Relaxed structures from a DFT study of interstitial F at the Σ3 (111)[1-10] symmetric tilt grain boundary in diamond-cubic Si

They can include metastable forms and reference structures, such as a clean host or a free molecule. Learned potentials proposed many of the starting structures, and made any amorphous part.

A periodic cell (FSi216, charge +1), relaxed in r2SCAN:
217
Lattice="16.3327 0 0 0 16.3327 0 0 0 16.3327" pbc="T T T"
Si 2.725 0 0.004
Si 8.169 0.001 0.003
Si 13.614 0.002 0.001
Si 5.449 2.721 0.003
Si 10.893 2.724 0.001
Si 2.728 5.44 0.001
Si 8.172 5.446 0
Si 0.004 8.164 0.001
Si 5.451 8.166 0
Si 10.896 8.168 -0.002
Si 2.726 10.887 0.003
Si 13.613 10.889 0.002
Si 0.003 13.611 0.004
Si 5.448 13.61 0.004
Si 10.888 13.613 0.002
Si 4.088 1.358 1.366
Si 9.531 1.361 1.363
Si 14.975 1.37 1.355
Si 1.367 4.077 1.358
Si 6.81 4.082 1.363
Si 12.255 4.085 1.361
Si 4.089 6.8 1.358
Si 9.534 6.806 1.361
Si 14.976 6.805 1.364
Si 1.365 9.523 1.363
Si 6.818 9.526 1.355
Si 12.254 9.527 1.364
Si 4.088 12.248 1.364
Si 9.526 12.25 1.359
Si 14.972 12.249 1.364
Si 1.364 14.972 1.365
Si 6.806 14.971 1.366
Si 12.25 14.973 1.359
Si 0.001 0.011 2.713
Si 10.892 0.001 2.724
Si 2.725 2.72 2.724
Si 8.169 2.721 2.724
Si 13.614 2.723 2.722
Si 0.004 5.434 2.714
Si 5.449 5.444 2.724
Si 10.893 5.445 2.722
Si 2.732 8.162 2.719
Si 8.172 8.166 2.722
Si 13.616 8.168 2.728
Si 0.003 10.887 2.719
Si 5.458 10.886 2.714
Si 10.883 10.889 2.715
Si 2.719 13.604 2.724
Si 8.168 13.61 2.724
Si 13.61 13.617 2.719
Si 5.442 16.327 2.73
Si 1.364 1.359 4.085
Si 6.807 1.357 4.086
Si 12.249 1.365 4.084
Si 4.089 4.079 4.084
Si 9.531 4.083 4.084
Si 14.976 4.081 4.084
Si 1.368 6.788 4.068
Si 6.814 6.801 4.085
Si 12.253 6.804 4.086
Si 4.103 9.52 4.07
Si 9.531 9.527 4.085
Si 14.977 9.528 4.092
Si 1.358 12.242 4.084
Si 6.808 12.248 4.085
Si 12.238 12.252 4.069
Si 4.079 14.962 4.094
Si 9.528 14.972 4.085
Si 14.97 14.988 4.069
Si 8.168 0 5.447
Si 13.61 0.005 5.44
Si 0.003 2.721 5.446
Si 5.449 2.721 5.447
Si 10.888 2.722 5.445
Si 2.728 5.441 5.445
Si 8.171 5.44 5.445
Si 13.608 5.437 5.446
Si 16.328 8.126 5.43
Si 5.453 8.163 5.441
Si 10.886 8.16 5.446
Si 2.734 10.852 5.439
Si 8.169 10.887 5.447
Si 13.574 10.881 5.43
Si 10.888 13.612 5.445
Si 16.299 13.619 5.438
Si 2.719 0.001 5.454
Si 5.448 13.604 5.454
Si 4.088 1.359 6.809
Si 9.526 1.365 6.806
Si 14.972 1.36 6.808
Si 1.366 4.08 6.808
Si 6.814 4.077 6.807
Si 12.249 4.079 6.807
Si 4.104 6.788 6.805
Si 9.529 6.801 6.808
Si 14.964 6.794 6.809
Si 1.381 9.422 6.791
Si 6.81 9.523 6.809
Si 12.244 9.516 6.809
Si 4.089 12.241 6.816
Si 9.529 12.25 6.807
Si 14.874 12.265 6.792
Si 1.359 14.972 6.815
Si 6.808 14.972 6.809
Si 12.237 14.988 6.805
F 1.213 12.094 6.96
Si 0.137 11.024 8.034
Si 0.003 0.005 8.169
Si 5.459 0.011 8.172
Si 10.882 0.009 8.168
Si 2.726 2.721 8.17
Si 8.177 2.729 8.169
Si 13.612 2.723 8.168
Si 0.004 5.443 8.168
Si 5.458 5.435 8.168
Si 10.901 5.452 8.166
Si 2.742 8.126 8.177
Si 8.171 8.164 8.168
Si 13.642 8.194 8.174
Si 5.453 10.887 8.17
Si 10.891 10.889 8.168
Si 2.735 13.619 8.206
Si 8.169 13.61 8.17
Si 13.574 13.628 8.176
Si 1.365 1.36 9.534
Si 6.818 1.369 9.53
Si 12.254 1.359 9.53
Si 4.089 4.082 9.53
Si 9.539 4.09 9.529
Si 14.977 4.08 9.529
Si 1.364 6.794 9.542
Si 6.809 6.806 9.53
Si 12.267 6.818 9.521
Si 4.081 9.528 9.529
Si 9.53 9.528 9.529
Si 15.044 9.592 9.463
Si 6.809 12.249 9.534
Si 12.244 12.247 9.541
Si 4.103 14.987 9.537
Si 9.53 14.972 9.53
Si 14.977 14.964 9.529
Si 1.381 12.265 9.632
Si 2.732 0.006 10.895
Si 8.171 0.002 10.891
Si 0.005 2.723 10.893
Si 5.451 2.724 10.891
Si 10.896 2.726 10.889
Si 2.727 5.437 10.897
Si 8.174 5.448 10.889
Si 13.62 5.453 10.885
Si 5.445 8.168 10.889
Si 10.902 8.173 10.884
Si 16.33 8.194 10.864
Si 2.742 10.88 10.931
Si 8.171 10.889 10.892
Si 13.643 10.884 10.862
Si 5.453 13.616 10.895
Si 10.886 13.611 10.896
Si 16.33 13.628 10.931
Si 13.616 16.33 10.889
Si 12.257 4.087 12.248
Si 9.537 6.809 12.248
Si 14.984 6.817 12.239
Si 12.268 9.535 12.238
Si 4.089 1.366 12.256
Si 9.534 1.363 12.251
Si 14.976 1.36 12.252
Si 1.366 4.079 12.257
Si 6.813 4.085 12.251
Si 4.087 6.804 12.253
Si 1.364 9.515 12.262
Si 6.809 9.527 12.251
Si 9.528 12.249 12.256
Si 14.965 12.248 12.262
Si 4.104 12.252 12.268
Si 1.369 14.989 12.269
Si 6.814 14.972 12.256
Si 12.253 14.97 12.253
Si 0.005 0.01 13.623
Si 5.449 0.001 13.613
Si 10.893 0.003 13.612
Si 2.728 2.723 13.617
Si 8.172 2.724 13.611
Si 13.616 2.726 13.609
Si 5.451 5.445 13.612
Si 10.896 5.448 13.609
Si 0.005 5.452 13.605
Si 2.726 8.16 13.619
Si 8.174 8.168 13.608
Si 13.62 8.172 13.604
Si 0.005 10.889 13.614
Si 5.457 10.889 13.622
Si 10.901 10.891 13.604
Si 2.728 13.612 13.617
Si 8.171 13.613 13.617
Si 13.609 13.611 13.62
Si 1.367 1.366 14.98
Si 6.81 1.361 14.974
Si 12.254 1.363 14.972
Si 4.09 4.083 14.974
Si 9.533 4.084 14.972
Si 14.977 4.09 14.967
Si 1.366 6.8 14.977
Si 6.813 6.806 14.971
Si 12.258 6.808 14.969
Si 4.088 9.527 14.975
Si 9.539 9.527 14.966
Si 14.977 9.528 14.976
Si 1.366 12.25 14.977
Si 6.814 12.25 14.979
Si 12.249 12.249 14.978
Si 4.089 14.973 14.977
Si 9.531 14.973 14.974
Si 14.976 14.972 14.976
Si 0.003 2.729 16.328
Si 13.616 5.448 16.331
Si 8.177 10.889 16.327

A periodic cell (FSi216, charge +1), relaxed in r2SCAN:
217
Lattice="16.3327 0 0 0 16.3327 0 0 0 16.3327" pbc="T T T"
F 1.343 1.332 1.335
Si 4.105 1.335 1.337
Si 9.513 1.335 1.337
Si 14.92 1.335 1.336
Si 1.347 4.093 1.337
Si 6.795 4.064 1.338
Si 12.231 4.064 1.335
Si 4.076 6.783 1.338
Si 9.513 6.783 1.337
Si 14.95 6.783 1.335
Si 1.347 9.501 1.337
Si 6.796 9.501 1.337
Si 12.231 9.502 1.337
Si 4.077 12.22 1.335
Si 9.513 12.22 1.337
Si 14.95 12.22 1.338
Si 1.347 14.908 1.337
Si 6.795 14.939 1.336
Si 12.231 14.939 1.338
Si 2.696 2.685 2.686
Si 8.152 2.697 2.698
Si 13.579 2.698 2.699
Si 5.43 5.418 2.705
Si 10.871 5.422 2.697
Si 16.317 5.436 2.699
Si 2.709 8.141 2.698
Si 8.154 8.142 2.699
Si 13.593 8.144 2.697
Si 5.434 10.86 2.697
Si 10.873 10.862 2.699
Si 16.318 10.863 2.698
Si 2.71 13.567 2.699
Si 8.155 13.582 2.697
Si 13.597 13.586 2.705
Si 0 16.321 2.683
Si 5.447 16.306 2.699
Si 10.874 16.306 2.698
Si 1.347 1.335 4.095
Si 6.795 1.336 4.066
Si 12.231 1.334 4.066
Si 4.063 4.051 4.052
Si 9.514 4.058 4.059
Si 14.962 4.052 4.054
Si 1.348 6.783 4.066
Si 6.793 6.781 4.057
Si 12.236 6.778 4.059
Si 4.07 9.502 4.059
Si 9.513 9.502 4.059
Si 14.957 9.501 4.059
Si 1.346 12.22 4.066
Si 6.79 12.225 4.059
Si 12.234 12.222 4.057
Si 9.513 14.945 4.059
Si 4.064 14.951 4.054
Si 14.965 14.954 4.051
Si 5.429 2.704 5.419
Si 10.871 2.696 5.423
Si 16.317 2.698 5.437
Si 2.715 5.418 5.419
Si 8.151 5.418 5.42
Si 13.6 5.415 5.416
Si 5.43 8.14 5.42
Si 10.874 8.14 5.42
Si 16.319 8.143 5.423
Si 2.707 10.86 5.423
Si 8.152 10.863 5.42
Si 13.596 10.864 5.42
Si 5.426 13.589 5.416
Si 10.875 13.585 5.42
Si 16.311 13.586 5.419
Si 2.709 16.306 5.437
Si 8.155 16.308 5.423
Si 13.597 16.3 5.419
Si 4.076 1.337 6.785
Si 9.513 1.335 6.785
Si 14.95 1.334 6.785
Si 1.348 4.064 6.785
Si 6.793 4.056 6.782
Si 12.236 4.057 6.78
Si 4.068 6.781 6.782
Si 9.513 6.779 6.78
Si 14.957 6.778 6.78
Si 1.347 9.502 6.785
Si 6.791 9.502 6.78
Si 12.235 9.501 6.78
Si 4.069 12.225 6.78
Si 9.513 12.224 6.78
Si 14.959 12.222 6.782
Si 1.346 14.939 6.785
Si 6.79 14.946 6.78
Si 12.234 14.947 6.782
Si 2.709 2.697 8.142
Si 8.153 2.698 8.143
Si 13.593 2.696 8.145
Si 5.43 5.419 8.141
Si 10.874 5.419 8.141
Si 16.319 5.422 8.145
Si 2.709 8.142 8.143
Si 8.152 8.141 8.142
Si 13.596 8.14 8.141
Si 5.431 10.863 8.141
Si 10.874 10.863 8.142
Si 16.317 10.862 8.143
Si 2.707 13.581 8.145
Si 8.152 13.585 8.141
Si 13.596 13.585 8.141
Si 5.434 16.308 8.145
Si 10.873 16.306 8.143
Si 16.318 16.306 8.142
Si 1.347 1.335 9.503
Si 6.795 1.335 9.503
Si 12.231 1.335 9.503
Si 4.07 4.058 9.503
Si 9.513 4.058 9.503
Si 14.957 4.058 9.503
Si 1.347 6.784 9.503
Si 6.791 6.779 9.503
Si 12.235 6.779 9.503
Si 4.07 9.502 9.503
Si 9.513 9.502 9.503
Si 14.957 9.502 9.503
Si 1.347 12.22 9.503
Si 6.791 12.224 9.503
Si 12.236 12.224 9.503
Si 4.07 14.945 9.503
Si 9.513 14.945 9.503
Si 14.957 14.945 9.504
Si 5.434 2.696 10.861
Si 10.873 2.698 10.863
Si 16.318 2.697 10.864
Si 2.707 5.422 10.861
Si 8.152 5.419 10.864
Si 13.596 5.419 10.865
Si 5.431 8.14 10.864
Si 10.874 8.141 10.864
Si 16.317 8.142 10.863
Si 2.709 10.862 10.863
Si 8.152 10.863 10.864
Si 13.596 10.863 10.864
Si 5.43 13.585 10.865
Si 10.875 13.585 10.865
Si 16.319 13.582 10.861
Si 2.709 16.306 10.864
Si 8.154 16.306 10.863
Si 13.593 16.308 10.861
Si 4.076 1.334 12.221
Si 9.513 1.335 12.221
Si 14.95 1.336 12.221
Si 1.346 4.064 12.221
Si 6.79 4.057 12.226
Si 12.234 4.056 12.224
Si 4.069 6.778 12.226
Si 9.513 6.779 12.226
Si 14.959 6.781 12.224
Si 1.347 9.501 12.221
Si 6.791 9.501 12.226
Si 12.235 9.502 12.226
Si 4.067 12.222 12.224
Si 9.513 12.224 12.226
Si 14.957 12.225 12.226
Si 1.348 14.939 12.221
Si 6.793 14.947 12.224
Si 12.236 14.946 12.226
Si 2.709 2.698 13.569
Si 8.155 2.696 13.583
Si 13.597 2.704 13.587
Si 5.426 5.415 13.59
Si 10.875 5.418 13.586
Si 16.311 5.418 13.587
Si 2.707 8.144 13.583
Si 8.152 8.14 13.586
Si 13.596 8.14 13.586
Si 5.43 10.864 13.586
Si 10.875 10.863 13.586
Si 16.319 10.86 13.583
Si 2.716 13.586 13.587
Si 8.151 13.585 13.586
Si 13.6 13.589 13.59
Si 5.429 16.3 13.587
Si 10.871 16.308 13.583
Si 16.317 16.306 13.569
Si 1.347 1.335 14.911
Si 6.795 1.334 14.941
Si 12.231 1.337 14.94
Si 9.513 4.058 14.947
Si 1.346 6.783 14.94
Si 6.79 6.778 14.947
Si 12.234 6.781 14.949
Si 4.07 9.501 14.947
Si 9.513 9.502 14.947
Si 14.957 9.502 14.947
Si 1.348 12.22 14.94
Si 6.793 12.222 14.949
Si 12.236 12.225 14.947
Si 9.514 14.945 14.947
Si 4.064 4.052 14.952
Si 14.965 4.051 14.954
Si 4.062 14.953 14.955
Si 14.962 14.951 14.952
Si 5.447 2.698 16.307
Si 10.874 2.697 16.308
Si 16.331 2.683 16.321
Si 2.709 5.436 16.307
Si 8.155 5.422 16.309
Si 13.597 5.418 16.301
Si 5.434 8.143 16.309
Si 10.873 8.142 16.307
Si 16.318 8.141 16.308
Si 2.709 10.863 16.308
Si 8.154 10.862 16.307
Si 13.593 10.86 16.309
Si 5.429 13.586 16.301
Si 10.871 13.582 16.309
Si 16.317 13.567 16.307
Si 2.694 16.32 16.322
Si 8.152 16.306 16.308
Si 13.579 16.306 16.307

A periodic cell (FSi216, charge +1), relaxed in r2SCAN:
217
Lattice="16.3327 0 0 0 16.3327 0 0 0 16.3327" pbc="T T T"
Si 4.06 1.312 1.311
Si 9.501 1.298 1.287
Si 14.959 1.317 1.327
Si 1.349 4.037 1.323
Si 6.756 4.039 1.281
Si 12.236 4.032 1.308
Si 4.075 6.76 1.324
Si 9.52 6.755 1.327
Si 14.961 6.758 1.324
Si 1.352 9.482 1.324
Si 6.795 9.475 1.32
Si 12.24 9.479 1.323
Si 4.07 12.2 1.319
Si 9.514 12.19 1.311
Si 14.963 12.205 1.324
Si 1.345 14.924 1.32
Si 6.787 14.917 1.312
Si 12.242 14.887 1.282
Si 8.083 2.641 2.608
Si 10.844 16.214 2.609
Si 2.71 2.676 2.68
Si 13.587 2.683 2.681
Si 5.434 5.396 2.683
Si 10.886 5.382 2.681
Si 16.318 5.396 2.686
Si 2.712 8.118 2.682
Si 8.159 8.117 2.684
Si 13.599 8.115 2.686
Si 5.429 10.833 2.677
Si 10.878 10.84 2.68
Si 16.321 10.841 2.682
Si 8.141 13.541 2.666
Si 2.703 13.559 2.677
Si 13.599 13.564 2.683
Si 5.411 16.271 2.666
Si 16.321 16.288 2.684
Si 12.234 1.213 3.941
Si 9.414 4.027 3.939
Si 1.353 1.314 4.042
Si 6.762 1.298 4.025
Si 4.07 4.037 4.04
Si 1.353 6.759 4.045
Si 6.802 6.755 4.045
Si 4.073 9.476 4.043
Si 9.517 9.483 4.042
Si 14.962 9.482 4.045
Si 1.347 12.202 4.044
Si 6.786 12.19 4.039
Si 12.24 12.2 4.04
Si 4.06 14.916 4.039
Si 9.501 14.892 4.026
Si 14.959 14.931 4.045
Si 14.964 4.031 4.059
Si 12.233 6.76 4.058
Si 10.553 2.349 5.077
Si 0.004 2.681 5.409
Si 5.426 2.671 5.398
Si 2.717 5.401 5.405
Si 8.157 5.382 5.411
Si 13.704 5.501 5.412
Si 5.438 8.118 5.404
Si 10.884 8.133 5.409
Si 0.03 8.16 5.403
Si 2.719 10.848 5.401
Si 8.155 10.84 5.404
Si 13.604 10.846 5.405
Si 5.413 13.543 5.395
Si 10.874 13.555 5.399
Si 16.321 13.568 5.404
Si 8.084 16.214 5.368
Si 2.71 16.285 5.404
Si 13.587 16.285 5.411
F 11.556 3.362 6.083
Si 9.416 1.213 6.757
Si 4.07 1.312 6.765
Si 14.964 1.33 6.758
Si 1.362 4.043 6.771
Si 6.783 4.033 6.761
Si 4.077 6.762 6.766
Si 9.534 6.76 6.759
Si 15.036 6.833 6.801
Si 1.374 9.504 6.774
Si 6.798 9.479 6.765
Si 12.246 9.491 6.771
Si 4.068 12.198 6.768
Si 9.515 12.2 6.765
Si 14.965 12.206 6.766
Si 1.349 14.928 6.765
Si 6.757 14.887 6.767
Si 12.236 14.912 6.761
Si 12.568 4.365 7.093
Si 2.717 2.677 8.129
Si 8.157 2.683 8.111
Si 0.025 5.415 8.143
Si 5.434 5.4 8.128
Si 2.727 8.13 8.13
Si 8.161 8.115 8.124
Si 13.618 8.155 8.144
Si 5.44 10.844 8.126
Si 10.88 10.846 8.129
Si 0.001 10.856 8.13
Si 2.714 13.57 8.126
Si 8.158 13.564 8.124
Si 13.603 13.563 8.128
Si 5.434 16.288 8.124
Si 10.886 16.285 8.111
Si 16.318 16.29 8.124
Si 13.704 2.683 8.228
Si 10.889 5.502 8.231
Si 1.353 1.317 9.486
Si 6.802 1.317 9.484
Si 12.233 1.33 9.489
Si 4.077 4.038 9.49
Si 9.534 4.031 9.489
Si 1.375 6.776 9.504
Si 6.799 6.758 9.486
Si 4.084 9.488 9.492
Si 9.52 9.483 9.487
Si 14.979 9.505 9.504
Si 1.358 12.214 9.492
Si 6.798 12.205 9.488
Si 12.241 12.206 9.49
Si 4.075 14.929 9.488
Si 9.52 14.931 9.484
Si 14.961 14.928 9.486
Si 15.035 4.073 9.56
Si 12.275 6.834 9.562
Si 5.438 2.677 10.846
Si 8.161 5.396 10.843
Si 5.442 8.122 10.85
Si 2.717 10.847 10.85
Si 8.157 10.842 10.846
Si 5.435 13.565 10.845
Si 10.879 13.568 10.846
Si 16.325 13.571 10.85
Si 2.712 16.287 10.846
Si 8.159 16.289 10.846
Si 13.6 16.29 10.843
Si 0.03 2.675 10.887
Si 10.884 2.681 10.862
Si 2.727 5.402 10.858
Si 13.619 5.416 10.883
Si 0 8.129 10.857
Si 10.878 8.161 10.889
Si 13.605 10.857 10.859
Si 4.073 1.316 12.204
Si 9.517 1.314 12.211
Si 14.962 1.317 12.21
Si 1.374 4.047 12.231
Si 6.798 4.037 12.207
Si 12.246 4.043 12.219
Si 4.084 6.764 12.215
Si 9.52 6.759 12.211
Si 14.979 6.776 12.233
Si 1.359 9.489 12.216
Si 6.799 9.482 12.21
Si 12.249 9.504 12.232
Si 4.076 12.206 12.21
Si 9.518 12.202 12.204
Si 14.967 12.214 12.216
Si 1.352 14.929 12.21
Si 6.795 14.925 12.203
Si 12.24 14.928 12.207
Si 2.718 2.674 13.576
Si 8.155 2.676 13.568
Si 13.604 2.677 13.574
Si 0.001 5.402 13.584
Si 5.44 5.398 13.572
Si 10.88 5.401 13.574
Si 2.717 8.122 13.574
Si 8.157 8.118 13.569
Si 13.605 8.13 13.584
Si 5.434 10.841 13.569
Si 10.876 10.849 13.577
Si 16.325 10.847 13.575
Si 2.711 13.564 13.569
Si 8.152 13.559 13.561
Si 13.601 13.57 13.572
Si 5.429 16.282 13.561
Si 10.878 16.284 13.568
Si 16.321 16.287 13.569
Si 1.347 1.316 14.93
Si 6.786 1.311 14.918
Si 12.24 1.312 14.928
Si 4.068 4.04 14.925
Si 9.515 4.037 14.928
Si 14.965 4.038 14.934
Si 1.358 6.764 14.941
Si 6.798 6.76 14.933
Si 12.241 6.762 14.934
Si 4.076 9.482 14.934
Si 9.518 9.476 14.931
Si 14.967 9.488 14.942
Si 1.352 12.206 14.934
Si 6.795 12.2 14.928
Si 12.243 12.198 14.926
Si 4.07 14.924 14.928
Si 9.514 14.916 14.918
Si 14.963 14.928 14.933
Si 5.412 2.667 16.27
Si 10.873 2.67 16.283
Si 16.321 2.677 16.296
Si 2.714 5.398 16.298
Si 8.158 5.396 16.292
Si 13.603 5.4 16.291
Si 5.434 8.117 16.292
Si 10.879 8.118 16.296
Si 16.325 8.122 16.299
Si 2.711 10.841 16.292
Si 8.152 10.833 16.287
Si 13.601 10.844 16.298
Si 10.87 13.543 16.271
Si 5.428 13.558 16.286
Si 16.32 13.564 16.292
Si 2.703 16.282 16.287
Si 8.141 16.271 16.269
Si 13.599 16.288 16.292

A periodic cell (FSi216, charge +1), relaxed in r2SCAN:
217
Lattice="16.3327 0 0 0 16.3327 0 0 0 16.3327" pbc="T T T"
Si 4.08 1.576 1.356
Si 9.525 1.578 1.358
Si 14.97 1.578 1.358
Si 1.359 4.3 1.359
Si 6.802 4.296 1.355
Si 12.247 4.3 1.358
Si 4.08 7.021 1.358
Si 9.529 7.023 1.355
Si 14.968 7.021 1.356
Si 1.355 9.743 1.355
Si 6.804 9.745 1.358
Si 12.249 9.745 1.357
Si 4.082 12.47 1.355
Si 9.525 12.466 1.359
Si 14.97 12.466 1.358
Si 1.358 15.188 1.358
Si 6.804 15.189 1.357
Si 12.247 15.188 1.358
Si 5.442 0.217 2.714
Si 10.886 0.217 2.719
Si 16.331 0.216 2.719
Si 2.721 2.937 2.717
Si 8.164 2.94 2.719
Si 13.608 2.939 2.719
Si 5.441 5.654 2.714
Si 10.886 5.661 2.719
Si 16.329 5.662 2.717
Si 2.713 8.382 2.715
Si 8.171 8.384 2.715
Si 13.609 8.383 2.715
Si -0.001 11.105 2.72
Si 5.443 11.112 2.715
Si 10.888 11.103 2.717
Si 2.72 13.826 2.72
Si 8.163 13.829 2.717
Si 13.608 13.827 2.719
Si 1.358 1.579 4.08
Si 6.802 1.575 4.076
Si 12.247 1.578 4.08
Si 4.074 4.3 4.08
Si 9.522 4.304 4.084
Si 14.97 4.3 4.08
Si 1.359 7.015 4.081
Si 6.804 7.02 4.062
Si 12.25 7.023 4.076
Si 4.079 9.745 4.062
Si 14.967 9.743 4.077
Si 9.524 9.751 4.081
Si 1.363 12.462 4.084
Si 6.811 12.465 4.081
Si 12.246 12.466 4.08
Si 4.082 15.191 4.076
Si 9.525 15.187 4.08
Si 14.97 15.188 4.08
Si 2.719 0.216 5.44
Si 8.165 0.217 5.44
Si 13.608 0.216 5.44
Si 5.441 2.935 5.434
Si 10.886 2.94 5.441
Si 16.329 2.937 5.442
Si 2.726 5.667 5.447
Si 8.16 5.666 5.445
Si 13.608 5.661 5.441
Si 5.441 8.382 5.404
Si 10.89 8.384 5.433
Si 16.327 8.382 5.434
Si 2.725 11.1 5.446
Si 8.155 11.096 5.449
Si 13.609 11.105 5.44
Si -0.002 13.826 5.441
Si 5.443 13.832 5.433
Si 10.888 13.828 5.442
Si 4.08 1.578 6.801
Si 9.529 1.575 6.803
Si 14.968 1.577 6.801
Si 1.359 4.3 6.795
Si 6.804 4.283 6.801
Si 12.25 4.296 6.803
Si 4.092 7.034 6.813
Si 9.543 7.02 6.8
Si 14.969 7.021 6.801
Si 1.342 9.745 6.801
Si 6.787 9.729 6.818
Si 12.248 9.745 6.801
Si 4.079 12.485 6.8
Si 9.524 12.465 6.794
Si 14.967 12.47 6.803
Si 1.355 15.191 6.803
Si 6.804 15.188 6.801
Si 12.248 15.189 6.801
Si 5.442 0.217 8.163
Si 10.891 0.217 8.163
Si 16.326 0.217 8.163
Si 2.713 2.935 8.162
Si 8.171 2.935 8.164
Si 13.608 2.935 8.163
Si 5.442 5.626 8.162
Si 10.891 5.654 8.164
Si 16.326 5.654 8.162
Si 2.685 8.383 8.162
F 5.448 8.391 8.162
Si 8.202 8.383 8.163
Si 13.608 8.383 8.163
Si 5.442 11.144 8.163
Si 10.89 11.112 8.161
Si 16.327 11.112 8.164
Si 2.712 13.832 8.164
Si 8.172 13.831 8.161
Si 13.608 13.831 8.163
Si 1.355 1.575 9.523
Si 6.804 1.578 9.525
Si 12.249 1.577 9.525
Si 4.08 4.283 9.525
Si 9.525 4.301 9.531
Si 14.967 4.296 9.523
Si 1.342 7.021 9.525
Si 6.791 7.035 9.512
Si 12.248 7.021 9.524
Si 4.094 9.732 9.511
Si 9.543 9.745 9.525
Si 14.969 9.745 9.524
Si 1.359 12.465 9.531
Si 6.805 12.484 9.526
Si 12.25 12.47 9.523
Si 4.08 15.188 9.525
Si 9.529 15.191 9.523
Si 14.968 15.19 9.525
Si 2.719 0.217 10.885
Si 8.165 0.216 10.885
Si 13.608 0.217 10.885
Si -0.002 2.94 10.885
Si 5.443 2.935 10.892
Si 10.888 2.937 10.883
Si 2.725 5.666 10.88
Si 8.157 5.667 10.878
Si 13.609 5.661 10.885
Si 5.442 8.383 10.921
Si 10.89 8.382 10.892
Si 16.327 8.385 10.892
Si 2.727 11.098 10.877
Si 8.159 11.1 10.88
Si 13.608 11.105 10.885
Si 5.441 13.832 10.892
Si 10.886 13.826 10.885
Si 16.329 13.829 10.883
Si 4.082 1.575 12.249
Si 9.526 1.579 12.246
Si 14.97 1.578 12.246
Si 1.363 4.304 12.242
Si 6.811 4.3 12.246
Si 12.247 4.3 12.246
Si 9.524 7.015 12.245
Si 14.967 7.023 12.249
Si 12.25 9.743 12.249
Si 1.359 9.751 12.245
Si 4.073 12.465 12.245
Si 9.521 12.462 12.242
Si 14.97 12.466 12.246
Si 1.358 15.187 12.246
Si 6.802 15.191 12.25
Si 12.247 15.188 12.246
Si 4.08 7.021 12.264
Si 6.804 9.745 12.263
Si 5.442 0.217 13.611
Si 10.886 0.216 13.607
Si 16.331 0.217 13.607
Si 2.72 2.94 13.606
Si 8.163 2.937 13.609
Si 13.608 2.939 13.607
Si -0.001 5.661 13.606
Si 5.443 5.654 13.611
Si 10.888 5.662 13.608
Si 2.713 8.385 13.611
Si 8.171 8.382 13.611
Si 13.608 8.383 13.611
Si 5.441 11.112 13.611
Si 10.886 11.105 13.606
Si 16.329 11.104 13.608
Si 2.721 13.829 13.608
Si 8.164 13.826 13.606
Si 13.608 13.827 13.607
Si 1.358 1.578 14.968
Si 6.804 1.576 14.97
Si 12.247 1.578 14.968
Si 4.082 4.296 14.971
Si 9.525 4.3 14.967
Si 14.97 4.3 14.968
Si 1.355 7.023 14.971
Si 6.804 7.021 14.968
Si 12.249 7.021 14.969
Si 4.08 9.745 14.968
Si 9.529 9.743 14.971
Si 14.968 9.745 14.97
Si 1.358 12.466 14.967
Si 6.802 12.47 14.971
Si 12.247 12.466 14.968
Si 4.08 15.19 14.969
Si 9.525 15.188 14.968
Si 14.969 15.188 14.968
Si 2.719 0.217 16.329
Si 8.165 0.216 16.329
Si 13.608 0.217 16.329
Si 5.442 2.935 16.329
Si 10.886 2.939 16.329
Si 16.331 2.939 16.329
Si 2.719 5.661 16.329
Si 8.165 5.661 16.329
Si 13.608 5.661 16.329
Si 5.442 8.383 16.329
Si 10.89 8.383 16.329
Si 16.326 8.383 16.329
Si 2.719 11.105 16.33
Si 8.165 11.105 16.329
Si 13.608 11.106 16.329
Si 5.442 13.831 16.329
Si 10.886 13.827 16.329
Si 16.331 13.827 16.329
